Calculated properties

HSE06 on r2SCAN geometries predicts that an O atom (bonded to 3 In and 1 Ga; 2.43 Å from the defect) at an O vacancy (charge +2; the missing O was bonded to 2 In and 1 Ga; nearest metals In at 2.3 Å, Ga at 2.4 Å, In at 2.4 Å, In at 2.7 Å and Ga at 3.5 Å) in amorphous oxide with a metal composition of In:Ga:Zn = 2:1:1 (remark: such values missed their lab check; a learned potential made the glass; includes a lasting rearrangement of the glass) has a C_Q (e²qQ/h) of ¹⁷O of 3.89 MHz.

r2SCAN+rVV10 gives the reaction SnH2* → Sn* + H2(g) (elimination from an adsorbed fragment; the group's H leaves with one of its own H atoms) bridging neighbouring atoms of two dimers in one row (Si and Si) on otherwise H-passivated Si(001)-(2 × 1) surface (A_cell = 2.36 nm²) (remark: its k-points omit Γ, so the gap may be too wide) an E_HOMO (slab, vs. vacuum, before reaction) of -5.33 eV, a slab LUMO energy relative to vacuum before the reaction step of -3.37 eV and an E_HOMO − E_vac of the slab after the reaction step with any gaseous product removed of -4.96 eV.